Simulation summary

clean molybdenum (110) surface, reaction Hf(NMe2)4 → Hf(NMe2)3* + NMe2* (Hf(NMe2)4 = tetrakis(dimethylamido)hafnium) at a full inhibitor layer of (dimethylamino)trimethylsilane (bound by SiMe3(NMe2) → SiC5H14N* + ½ H2; 2.0 per nm²), A = 1.54 nm² per cell
functional: r2SCAN+rVV10
remark: the inhibitors move aside, over an unknown barrier
Bader charge of the reacting Mo atom at the transition state: 0.14 e
Bader charge of the reacting Hf atom at the transition state: 2.33 e
Bader charge of the reacting N atom at the transition state: -1.18 e

an adlayer of CN on Al-terminated Al3Ta(110), 1.4 nm² cell
functional: rev-vdW-DF2
remark: the surface itself rearranges; may be far too high, as forms that rebuild the surface were set aside
work function for an areal density of 7.2 adsorbates per nm²: 4.82 eV

dissociative ionization of gaseous SiHF into SiF + H⁺ + 2 e⁻ by electron impact
functional: CCSD(T)//ωB97X-D3(BJ)
remark: not checked against measurements
0 K thermochemical threshold energy: 16.76 eV

gaseous GeFCl2, name: dichlorofluorogermyl radical
functional: ωB97X-D3(BJ)
distance between the germanium and fluorine atoms: 1.733 angstrom
Ge–Cl distance (center to ligand): 2.136 angstrom
θ_Cl-Ge-Cl: 110 deg
bond angle ∠(Cl–Ge–F): 106 deg

wurtzite GaN, $\mathrm{Cr_{Ga}}$ defect, spin magnetic moments of 3 and 4 μB in charge states 0 and -1, respectively
functional: HSE06
remark: such energies were too low in their lab check
E$_{opt}$ (vertical), electron photoionization to the conduction band from charge -1: 0.92 eV
vertical emission energy for recombination of a valence band hole with the defect in charge state -1: 2.29 eV

EtNH2 adsorbed on hydroxylated monoclinic HfO2(-111), with 2.3 terminal OH and 2.3 bridging OH per nm², not dissociated, surface concentration 0.76E14 cm-2
functional: HSE06-D3//r2SCAN+rVV10
remark: not checked against measurements
adsorption energy (negative if bound): -1.64 eV

the gas-phase dissociation SiHCl3 → SiHCl2 + Cl
functional: ωB97M-V//ωB97X-D3(BJ)
remark: not checked against measurements
BDE at 0 K: 4.79 eV

MoN (space group Pnma), $\mathrm{Ni_{N}}$ defect
functional: r2SCAN
remark: not checked against measurements; the perfect host can distort, which makes this less sure
solution energy of Ni relative to bulk Ni and N$_{2}$: 4.26 eV

corundum (Al$_{2}$O$_{3}$), $\mathrm{C_{Al}}$–$\mathrm{V_{Al}}$ complex, charge +3, spin 5/2, about C1 symmetry, nucleus: O with 3 Al at 1.89 to 2.00 Å, with the most spin, mean of 3 alike
functional: HSE06
Fermi contact hyperfine coupling a$_{iso}$ of ¹⁷O: -11.0 MHz
anisotropic ¹⁷O hyperfine coupling constant b (A∥ = a + 2b): -24.0 MHz
eQV_zz/h at the ¹⁷O nucleus: -12.3 MHz
EFG asymmetry parameter η: 0.13
site spin magnetisation (Voronoi-cell integration): 0.792 electrons
s-projected spin magnetization within the atom's PAW sphere: 0.013 electrons

HCHO/NiAl(110) with mixed Al/Ni termination
functional: r2SCAN+rVV10//rev-vdW-DF2
remark: the same calculation in rev-vdW-DF2 missed its lab check
adsorption energy E$_{ads}$ (negative = bound): -1.40 eV
formation energy E$_{f}$ with respect to gaseous CH$_{4}$, H$_{2}$O and H$_{2}$: 1.21 eV

a-Al$_{2}$O$_{3}$/a-InGa$_{3}$Zn$_{2}$O$_{8}$ interface with a nearby oxygen vacancy, d = 4.0 Å from interface 2 into a-Al$_{2}$O$_{3}$, local coordination 3 × Al
functional: TASK
remark: one site in one model; a metastable level in HSE06; the same calculation in HSE06 missed its lab check
+1/0 trap level above the valence band edge of amorphous InGa$_{3}$Zn$_{2}$O$_{8}$: 2.36 eV

bare Rh(111), C atom (bonded to 2 H and 2 C; one of 2 alike) of intact adsorbed Ru(EtCp)2, coverage 1.01 per nm²
functional: RPBE ΔSCF on r2SCAN+rVV10 geometries
remark: not checked against measurements; partly dissociated, with a bond stretched by over 18%
core-level C 1s binding-energy shift (relative to C bonded to 2 H and 2 C in gaseous Ru(EtCp)2, after adding the adsorbate-free surface's work function): -0.46 eV